LaSi2TaO8 (I-4m2) | PET-OMAD-S (machine-learned potential) (remark: without LO-TO splitting) | highest-frequency Γ mode without LO–TO splitting 1016 1/cm
Ga3NO3 (R-3m), on the lattice of Al3NO3 | EV93 | calculated energy band gap 3.1 eV